[MS0] Ta3MoC2 [P3m1]: mean density of states in a window of roughly ±0.4 eV centred on EF = 0.324 states/eV per atom
[r²SCAN] SnCdSe2 [P4/mmm], Sb-on-Cd substitution, 1 in every 8 substituted: energy of substitution = 1.51 eV
[HSE06] Na3Sr3Sb2Bi(10-10) slab [P-62m], t_film = 21.3 Å: mean distance to the closest neighbouring atom = 3.226 Å, vertical distance between the film's topmost and bottommost nuclei = 20.05 Å, minimum distance between any two atoms = 3.052 Å
[r²SCAN] PdPt3Ge2(010) slab [Pmc21], t_film = 15.2 Å: mean distance to the closest neighbouring atom = 2.462 Å, vertical distance between the film's topmost and bottommost nuclei = 13.29 Å, minimum distance between any two atoms = 2.395 Å
[r2SCAN+SOC] B2 W0.5Mo0.5: mean density of states in a window of roughly ±0.4 eV centred on EF = 0.472 states/eV per atom
[MACE-MPA-0 (machine-learned potential)] SrSc2S4 [Cmcm]: Debye temperature derived from elastic moduli = 388.6 K
[r²SCAN] HfTi2CrC4 [C2/m]: enthalpy of formation = -0.72 eV atom⁻¹
[LDA] Y6RuIn2 [P31m], Sn substituting for In, 1 in 6 (remark: doubtful: it includes the strain energy of another functional's geometry): energy of substitution = -0.95 eV
[HSE06] Ni5Al, film, in (010) orientation,, ~11 Å thick ({110} of the parent cubic lattice), outermost Ni replaced by Co: computed band-gap energy = 0.00 eV
[PBEsol+DMFT] Mg6TiO8 [Fm-3m], Ga-on-Mg substitution, 1 in every 24 substituted (remark: doubtful: the result may have an error that comes from the set-up or the analysis): maximum long-time d-shell magnetic moment in the paramagnetic phase = 0.023 Bohr magnetons, largest instantaneous d-electron local moment = 1.104 Bohr magnetons
[vdW-DF3-opt1] In3Te4 [R-3m]: mean density of states in a window of roughly ±0.4 eV centred on EF = 0.278 states/eV per atom
[HSE06] Sr2Sn2Bi, film, in (110) orientation,, ca. 9 Å thick, in the ordered crystal's own setting, outermost Sn sites occupied by Cd: workfunction = 2.63 eV